Simulation summary

According to r²SCAN, a substitutional Li impurity at the Zn site in cubic ZnSe (global-minimum configuration found for each charge state) (remark: not checked against measurements) has a diagonal component of the isotropic elastic dipole tensor, P11 = P22 = P33 (charge state -1, EF at VBM, positive for lattice expansion) of -0.4 eV.